Simulation summary

[MS-PBEl] Cs2KTiF6 (Fm-3m): spin polarisation near the Fermi level = 100 %, largest spin moment on one atom = 0.923 μB
[AM05] MnFeNi4Ga2 (P4/mmm), +3% uniaxial strain along [001]: spin polarisation near the Fermi level = -51.57 %, largest spin moment on one atom = 3.277 μB
[DFT-LDA] tetragonal FeBa2O5 (I4mm), parallel spin alignment: spin polarisation near the Fermi level = 59.51 %, largest spin moment on one atom = 1.454 μB
[DFT (PBEsol)] rhombohedral Re2Ba6N6O (R-3): spin polarisation near the Fermi level = -1.15 %, shear modulus (Hill average) = 29.41 GPa, Young's modulus (Hill average) = 75.97 GPa, elastic constant C11 = 123.3 GPa, elastic constant C12 = 48.90 GPa, elastic constant C13 = 33.46 GPa
[r2SCAN+rVV10] hexagonal PtCo4Fe (P6/mmm), [0001]–[11-20] shear strain: +3%: spin polarisation near the Fermi level = -64.35 %, largest spin moment on one atom = 3.051 μB, energy relative to the unstrained cell = 0.604 meV/atom, shear stress = 0.359 GPa
[DFT (PBEsol)] Pr2Fe2O3Se2 (I4/mmm): spin polarisation near the Fermi level = 69.38 %, largest spin moment on one atom = 2.804 μB
[HSE06 hybrid DFT] W2ReTe4Se2 (P3m1) (remark: doubtful): spin polarisation near the Fermi level = 31.27 %, largest spin moment on one atom = 0.455 μB
[AM05] tetragonal Fe2MnNb3 (P4/mmm): spin polarisation near the Fermi level = 50.26 %
[r2SCAN meta-GGA] Mn4AgC2As (P-6m2): spin polarisation near the Fermi level = -15.09 %, shear modulus (Hill average) = 64.19 GPa, Young's modulus (Hill average) = 164.0 GPa, elastic constant C11 = 251.9 GPa, elastic constant C12 = 106.2 GPa, elastic constant C13 = 70.33 GPa
[HSE06 hybrid DFT] Mn6NiBi2 (P-62m), -2% biaxial strain in the (10-10) plane (remark: doubtful): spin polarisation near the Fermi level = 18.18 %
[HSE06 hybrid DFT] hexagonal CoZr2As2 (P6_3/mmc) (remark: doubtful): spin polarisation near the Fermi level = -27.54 %
[DFT (PBEsol)] Ni3Fe (Pmmn), -3% biaxial strain in the (001) plane, other dimensions held: spin polarisation near the Fermi level = -57.41 %, largest spin moment on one atom = 2.614 μB, energy relative to the unstrained cell = 33.61 meV/atom, mean in-plane stress, positive in tension = -18.70 GPa; vs experiment: unstrained Ni3Fe (Pm-3m): ordered moment 3 μB (for Fe, ordered alloy, approximate value, neutron scattering)
[HSE06 hybrid DFT] tetragonal InAu2Gd2 (P4/mbm) (remark: doubtful): spin polarisation near the Fermi level = -17.54 %
[r2SCAN+rVV10] Sr2HfMoO6 (Fm-3m), on the lattice of Ba2HfMoO6: spin polarisation near the Fermi level = 100 %, largest spin moment on one atom = 1.661 μB
[MS-B86bl] tetragonal MnNi3La2Si4 (P-4m2), in the La2Ni3MnGe4 lattice (remark: doubtful): spin polarisation near the Fermi level = 4.29 %
[r2SCAN meta-GGA] rhombohedral RhLa2CaO6 (R-3), -1.5% (0001) biaxial strain: spin polarisation near the Fermi level = -99.54 %, largest spin moment on one atom = 0.570 μB, energy relative to the unstrained cell = 4.912 meV/atom, mean in-plane stress, positive in tension = -3.905 GPa
[DFT (PBEsol)] Ti4NbCo5 (P4/mmm), at 4 GPa: spin polarisation near the Fermi level = 11.33 %
[HSE06 hybrid DFT] Co2Ga2Se5 (P-3m1): spin polarisation near the Fermi level = 100 %, largest spin moment on one atom = 1.411 μB
[DFT (PBEsol)] tetragonal IrK2Cl2Br4 (I4/mmm) (remark: doubtful: the smearing may have much effect on the result): spin polarisation near the Fermi level = -34.88 %, largest spin moment on one atom = 0.447 μB
[DFT (PBEsol)] tetragonal CdNiPt4 (P4/mmm) (remark: doubtful): spin polarisation near the Fermi level = -21.23 %
[DFT (PBEsol)] cubic RuTlCsF6 (F-43m): spin polarisation near the Fermi level = -100 %, largest spin moment on one atom = 1.506 μB
[DFT (PBEsol)] HfCoNi4 (F-43m), on the lattice of HfPtNi4: spin polarisation near the Fermi level = -61.16 %, largest spin moment on one atom = 1.668 μB
[OFR2] tetragonal Pt2CoSc3 (P4/mmm), +0.75% (001) biaxial strain (remark: doubtful): spin polarisation near the Fermi level = 20.20 %, largest spin moment on one atom = 1.154 μB
[r2SCAN meta-GGA] trigonal Ti4V2C3N3 (P3m1): spin polarisation near the Fermi level = 23.73 %, shear modulus (Hill average) = 129.1 GPa, Young's modulus (Hill average) = 333.0 GPa, elastic constant C11 = 493.2 GPa, elastic constant C12 = 154.2 GPa, elastic constant C13 = 105.3 GPa